Computed values

According to binary-encounter-Bethe (BEB) theory on G0W0 levels//ωB97X-D3(BJ), gaseous PO2F (name: fluorodioxophosphorus) (remark: not checked against measurements) has a total electron-impact ionization cross section at 200 eV of 5.60 Å², a total electron-impact ionization cross section at 500 eV of 3.58 Å² and a total electron-impact ionization cross section at 1000 eV of 2.25 Å². According to DFT (r2SCAN), the Ni_i defect in alpha-quartz germania (#152) (in the lowest form on its migration path) (remark: a rival form or path lies close; the supercell may bias an open shell's anisotropy; not checked against measurements) has a lowest diagonal component of the elastic dipole tensor in its principal axes, for charge state +2 and a Fermi level at the valence band edge (positive if it swells the crystal) of -0.9 eV, an intermediate principal value of the elastic dipole tensor (positive = expansive) for charge state +2, Fermi level at the VBM of 1.0 eV and a maximum eigenvalue of the elastic dipole tensor Pij for q = +2 and EF = E_VBM (positive = expansive) of 3.8 eV. According to r2SCAN ΔSCF on HSE06 geometries, a Si atom (bonded to 1 H at 1.47 Å, 1 O at 1.66 Å and 2 N at 1.70 to 1.71 Å; 2.1 Å from the defect's centre; 3.5 Å into the amorphous Si2N2O from the interface) at an N vacancy (charge 0; spin moment 1 μB; 2.7 Å into the amorphous Si2N2O from the interface) in a stack of Si(001)–Si2N2O interface (remark: atoms' shifts narrowly missed their lab check; one small model of the interface; the mean of any spin-split line; atoms move off their sites; the frozen core made Si's shifts 12% too large in test molecules) has a XPS binding-energy shift of Si 2p from the same atom's defect-free value of 0.03 eV. At the RPBE ΔSCF on r2SCAN+rVV10 geometries level, an N atom (in C2H6N; bonded to 2 C, and to 2 Ti of the surface) of the adsorbed product of the step Hf(NMe2)3* → Hf(NMe2)2* + NMe2* (earlier: Hf(NMe2)4 dissociates at its bond to NMe2) on bare (100) face of TiN (coverage 0.86 per nm²) (remark: not checked against measurements; the program warned about the relaxation's electronic state; the product may have lower forms) shows a work-function-corrected N 1s BE shift (adsorbate-free surface Φ added) relative to N bonded to 2 C and Hf in gas-phase TDMAHf of -2.46 eV. According to r2SCAN + Kubo-Greenwood on PBEsol geometries, Nb randomly substituted for Al in nickel monoaluminide (NiAl) (#221) (2.8 per 100 lattice sites, or 6% of the Al sites, begun with parallel moments, atoms at rest, averaged over directions, two spin channels in parallel) (remark: spin mixing could raise it; this functional tends to overestimate metals' moments) has a ρ_res of 36.3 μΩ-cm and a specific residual resistivity of the defects ρ0/c of 13 μΩ cm per % of sites. According to binary-encounter-Bethe (BEB) theory on Hartree-Fock orbitals with an ωB97M-V threshold, gaseous MoHF2 (name: difluorohydridomolybdenum) (remark: not checked against measurements) has a total electron-impact ionization cross section at 10 eV of 0.0256 Å² and a total electron-impact ionization cross section at 12 eV of 0.163 Å². At the harmonic transition-state theory on r2SCAN+rVV10//rev-vdW-DF2 level, the reaction Ti(N(CH3)2)2Cl2* → Ti(N(CH3)2)Cl2* + N(CH3)2* on Al-terminated Al3Ti(110) precovered with 2.9 N(CH3)2 per nm² (1.4 nm² cell) (remark: the same calculation in rev-vdW-DF2 missed its lab check on clean surfaces' barriers; may include the slab's own magnetism; the layer rearranges into a higher form than its reference, and a lower one may exist; may be too fast, as any rise to the separated fragments isn't counted) shows a log10 of the reactive uptake coefficient at 300 °C, excluding site blocking by the layer of -12.4. According to r2SCAN+rVV10//rev-vdW-DF2, adsorbed CH3CH2CHCH2 on Ir(100) (remark: the same calculation in rev-vdW-DF2 missed its lab check on binding energies) has a ΔG of adsorption at 200 °C and a pressure of 10 Pa, harmonic adsorbate model of -0.76 eV, a ΔG of adsorption at 300 °C and a pressure of 10 Pa, harmonic adsorbate model of -0.48 eV and a ΔG of adsorption at 400 °C and a pressure of 10 Pa, harmonic adsorbate model of -0.21 eV. At the RPBE on rescaled r2SCAN geometries level, an extra O atom in amorphous Mo36Si18N46 (in one cell, at the most stable site, with nearby atoms Si 1.65, Mo 2.03, Mo 2.08 Å away, without zero-point energy) (remark: not checked against measurements; a learned potential made the glass) shows a solution energy Es per dissolved atom at the energetically preferred site, from O2 gas (spin S = 1) of -2.68 eV. At the PBE0-D3(BJ)/SMD//B3LYP-D4 with no outer waters level, complex formation in water ([CeF2(H2O)6]⁺ + F⁻ ⇄ [CeF3(H2O)4] + 2 H2O) (remark: the same calculation in ωB97M-V/SMD missed its lab check; the method's mean absolute error on like measurements is 10.0 log units) shows a log₁₀ K_bind (25 °C) of 13.8. According to ωB97M-V//r2SCAN+rVV10, OH adsorbed on hydroxylated tetragonal SrTiO3(001), SrO-ended, with 3.3 OH that bridge two Sr and 3.3 lattice OH per nm² (coverage 0.83 per nm², intact) (remark: not checked against measurements; the real surface's reconstruction is left out; the surface is metastable, as it has a lower form) has a ΔE_ads (negative means binding) of -1.14 eV. According to rev-vdW-DF2, Ru(acac)3* → Ru(CH3C(O)CHC(CH2)O)(acac)2* + H* on CO-modified Ru(10-15) (CO coverage 5.9 nm⁻²) (1.69 nm² cell, acac: acetylacetonate) (remark: this method missed its lab check on clean surfaces' barriers; any barrier to entering the layer is left out) has a saddle-point energy with respect to the gaseous reactant of -4.14 eV.